With ωB97X-D3(BJ), we obtain for the transition state of the gas-phase protolysis MoO2Cl2 + CH3C(O)OH → MoO2(CH3C(O)O)Cl + HCl (singlet PES) a modulus of the imaginary frequency ω‡ of 30 cm-1 and a Hirshfeld fragment charge (first reactant) of 0.02 e.

With PBEsol ΔSCF on r2SCAN+rVV10 geometries, we obtain for an O atom (bonded to Ru, and to Ti of the surface; one of 2 alike) of intact adsorbed RuO4 on chlorinated rutile TiO2(110), with 2.6 terminal Cl and 2.6 bridging Cl per nm² (0.87 nm⁻² coverage) (remark: not checked against measurements; less sure, as electrons probably drifted into a level that the hole pulls down) an O 1s binding energy shift relative to O bonded to Ru in gas-phase RuO4 of -1.34 eV.